DFT results

Cs4BeSb2 [#166] by r²SCAN+rVV10 → formation energy -0.52 eV per atom
Pd6InTe2 [#189] by r²SCAN → unscreened plasma energy of free electrons 3.50 eV, least unscreened plasma energy over polarisations 3.13 eV, plasmonic quality −ε1/ε2 at 633 nm 0.25, sunlight absorbed by an opaque piece 42 %, daylight through a 10 nm film 23 %, width of hyperbolic range 0.00 eV
Ga2SnSb [I-42d] by r²SCAN+rVV10 → unscreened plasma energy of free electrons 4.26 eV, least unscreened plasma energy over polarisations 4.09 eV, lowest plasmon 13.93 eV, sunlight absorbed by an opaque piece 54 %, daylight through a 10 nm film 51 %, width of hyperbolic range 0.00 eV
IrAgB [Fdd2] by r²SCAN → volume 13.2 Å³ per atom